Simulation summary

DFT-HSE06 gives Mo6AlGe (Pm-3, #200) an electronic density of states near the Fermi level (within about 0.4 eV) of 0.405 states/eV per atom.
HISS predicts that HfTi2V6Mn3 (Immm, #71) (-2.4% biaxial strain parallel to (001)) has an electronic density of states near the Fermi level (within about 0.4 eV) of 0.582 states/eV per atom, a strain energy of 21.61 meV/atom and an average in-plane stress (tensile positive) of -11.04 GPa.
DFT (LDA) predicts that Ti6Mn4FeRu (I4/mmm) has an electronic density of states near the Fermi level (within about 0.4 eV) of 0.961 states/eV per atom and a max. atomic spin moment ms of 0.000 μ_B.
DFT-HSE06 predicts that V6Mo3MnCr2 (Cmmm, #65) has an electronic density of states near the Fermi level (within about 0.4 eV) of 0.586 states/eV per atom.
r2SCAN+D3(BJ)-ATM predicts that Ta2W2Ru (Fmmm, #69) has an electronic density of states near the Fermi level (within about 0.4 eV) of 0.661 states/eV per atom.
OFR2 gives Si3As4 (Fd-3m, #227) an electronic density of states near the Fermi level (within about 0.4 eV) of 0.421 states/eV per atom.
DFT (LDA) gives TaVIr6Al4 (I4/mmm) (+2.4% uniaxial strain along [001]) an electronic density of states near the Fermi level (within about 0.4 eV) of 0.387 states/eV per atom.
DFT-r2SCAN gives La4SnS3 (I4/mmm, #139) an electronic density of states near the Fermi level (within about 0.4 eV) of 0.443 states/eV per atom and a highest Γ-point phonon frequency of the simulation cell of 250.9 cm⁻¹.
SCAN predicts that Mo3CP2 (R32, #155) has an electronic density of states near the Fermi level (within about 0.4 eV) of 0.418 states/eV per atom and a mixing energy relative to MoP and MoC in the P-6m2 structure of 185.3 meV/atom.
DFT-HSE06 gives WSnSe3Te (P3m1, #156) an electronic density of states near the Fermi level (within about 0.4 eV) of 0.300 states/eV per atom.
DFT-r2SCAN predicts that Ti2Mo2SSe7 (P3m1, #156) has an electronic density of states near the Fermi level (within about 0.4 eV) of 0.258 states/eV per atom.
DFT-PBEsol predicts that VCrPt4 (Pmmm) has an electronic density of states near the Fermi level (within about 0.4 eV) of 0.813 states/eV per atom, a spin polarization ratio near the Fermi energy of 9.70 % and a max. atomic spin moment ms of 0.878 μ_B.
MS0 predicts that HfTiN (Cmmm, #65) has an electronic density of states near the Fermi level (within about 0.4 eV) of 0.450 states/eV per atom and a mixing energy relative to Ti2N and Hf2N in the P42/mnm structure of 7.516 meV/atom.
DFT-r2SCAN gives VTe4 (C2/c, #15) an electronic density of states near the Fermi level (within about 0.4 eV) of 0.238 states/eV per atom, a spin polarization ratio near the Fermi energy of -18.93 % and a max. atomic spin moment ms of 1.697 μ_B.
DFT (LDA) predicts that La2Se (Cmc21) has an electronic density of states near the Fermi level (within about 0.4 eV) of 1.306 states/eV per atom.
DFT-r2SCAN predicts that Sc6Ir3NiPd2 (Cmmm) has an electronic density of states near the Fermi level (within about 0.4 eV) of 0.505 states/eV per atom, a highest Γ-point phonon frequency of the simulation cell of 319.0 cm⁻¹ and a mixing energy relative to Sc2IrPd and Sc2IrNi in the P4/mmm structure of 6.736 meV/atom.